Q: What does r2SCAN give for Pu6UO12 [R-3]?
A: The crystal density is 10.87 g/cc, the energy above the convex hull of competing phases is -33 meV/atom, the cohesion energy is 6.68 eV/atom and the DOS at the Fermi level is 0.90 per eV per atom.

Q: What does r2SCAN+rVV10 give for MgCaS2 [R-3m]?
A: The crystal density is 2.66 g/cc, the energy above the convex hull of competing phases is 27 meV/atom and the cohesion energy is 4.61 eV/atom.

Q: What does r2SCAN give for HfSr2S4 [Pbam]?
A: The crystal density is 4.57 g/cc, the energy above the convex hull of competing phases is 22 meV/atom and the cohesion energy is 5.29 eV/atom.

Q: What does r2SCAN give for In12VP11F72 [P-3m1]?
A: The crystal density is 3.62 g/cc, the energy above the convex hull of competing phases is 59 meV/atom and the cohesion energy is 4.03 eV/atom.

Q: What does r2SCAN+U give for Sr8Y3Cu8RhNb4O32 [P1]?
A: The crystal density is 5.92 g/cc and the energy above the convex hull of competing phases is 60 meV/atom.

Q: What does r2SCAN+U give for Li23AgMn4Cl32 [C2/m]?
A: The crystal density is 2.43 g/cc and the energy above the convex hull of competing phases is 6 meV/atom.

Task: estimate the r2SCAN result for Ba2PO3N [Pnma].
Answer: crystal density 5.44 g/cc, energy above the convex hull of competing phases -69 meV/atom and cohesion energy 5.56 eV/atom

Task: estimate the r2SCAN result for AlCu2Pt6 [P42/mnm].
Answer: crystal density 17.22 g/cc, energy above the convex hull of competing phases 3 meV/atom, cohesion energy 5.47 eV/atom and DOS at the Fermi level 0.50 per eV per atom

Task: estimate the r2SCAN result for YVB4 [Pbam].
Answer: crystal density 5.07 g/cc, energy above the convex hull of competing phases -16 meV/atom, cohesion energy 6.36 eV/atom and DOS at the Fermi level 0.18 per eV per atom

Task: estimate the r2SCAN result for Tc2Nb3 [I4/mmm].
Answer: crystal density 9.59 g/cc, energy above the convex hull of competing phases 0 meV/atom, cohesion energy 6.72 eV/atom and DOS at the Fermi level 0.41 per eV per atom

Q: What does r2SCAN give for Ti15HfN16 [Im-3m]?
A: The crystal density is 6.03 g/cc, the energy above the convex hull of competing phases is 8 meV/atom, the cohesion energy is 6.72 eV/atom and the DOS at the Fermi level is 0.35 per eV per atom.

Task: estimate the r2SCAN result for Al12TiMg16 [I-43m].
Answer: crystal density 2.25 g/cc, energy above the convex hull of competing phases 49 meV/atom, cohesion energy 2.62 eV/atom and DOS at the Fermi level 0.46 per eV per atom

Task: estimate the r2SCAN result for InAlBi2 [I-42d].
Answer: crystal density 6.60 g/cc, energy above the convex hull of competing phases 2 meV/atom, cohesion energy 2.68 eV/atom and DOS at the Fermi level 0.00 per eV per atom

Q: What does r2SCAN+rVV10 give for GaPdCu2 [F-43m]?
A: The crystal density is 9.78 g/cc, the cohesion energy is 4.21 eV/atom and the DOS at the Fermi level is 0.313 per eV per atom.

Task: estimate the r2SCAN result for Ag16Cu8PtO32P7 [P1].
Answer: crystal density 6.41 g/cc, energy above the convex hull of competing phases 109 meV/atom and cohesion energy 4.19 eV/atom

Q: What does r2SCAN+rVV10 give for Sc5As2Te [Pnma]?
A: The crystal density is 5.02 g/cc, the energy above the convex hull of competing phases is 89 meV/atom, the cohesion energy is 4.83 eV/atom and the DOS at the Fermi level is 0.68 per eV per atom.